Computed values

bare RuAl (110) substrate, surface Ru atom (bonded to 6 Al and 4 Ru, and to Cl and Al of the adsorbate; 0.1 Å above the adsorbate-free surface's top heavy atom) beside intact adsorbed AlMe2Cl, coverage 1.00 per nm²
functional: r²SCAN+rVV10
remark: at best metastable, as a reacted form is lower
shortest Ru–Al bond length: 2.56 Å
Ru-Al bond length (max): 2.66 Å
shortest Ru-Ru bond distance: 2.91 Å
max. Ru-Ru bond distance: 3.09 Å
Ru–Cl bond length to the adsorbate: 2.56 Å
Ru–Al bond length to the adsorbate: 2.69 Å